HSE06 run on peroxo defect of charge +2 arising from hole self-trapping in noncrystalline In-Ga oxide (In:Ga molar ratio 1:1), on atoms within a few angstroms of one oxygen site at the valence band top, originally bonded to gallium at 1.91 Å and indium at 2.04 and 2.13 Å (remark: a learned potential made the glass; not checked against measurements, and a related check on crystals missed; one site in one model) finished: transition level below conduction band (+2/0) = 1.94 eV, transition level above valence band (+2/0) = 0.90 eV
HSE06 run on In-terminated InP(001) capped with HfO2, In atom (bonded to 1 H at 1.75 Å, 2 O at 2.19 to 2.43 Å and 2 P at 2.51 to 2.58 Å; 0.9 Å into the InP from the interface) in a stack (remark: one small model of the interface) finished: intrinsic-atomic-orbital (IAO) charge of In (ground state) = 0.56 e
HISS run on N on O's site in amorphous InGaZnO4 of low density (5.53 g/cm³), at an O site originally bonded to Ga at 1.83 Å, Zn at 1.98 Å, In at 2.16 Å, Zn at 2.49 Å (remark: a learned potential made the glass; not checked against measurements, and a related check on crystals missed; a single hole may be bound too weakly; one site in one model) finished: transition level below conduction band (+1/0) = 2.04 eV, transition level below conduction band (0/-1) = 0.84 eV, transition level above valence band (+1/0) = 1.40 eV, transition level above valence band (0/-1) = 2.61 eV
rev-vdW-DF2 run on the reaction cyclo[CH2CH2CH2CH2CH]* → cyclo[CH2CH2CH2CHCH]* + H* on Ir(111) finished: C-H distance in the transition state (breaking bond) = 1.46 Å, magnitude of the transition state's imaginary frequency (rigid slab) = 636 cm-1, net Bader charge on the adsorbate in the transition state = 0.05 e, zero-point correction to the forward barrier = -0.10 eV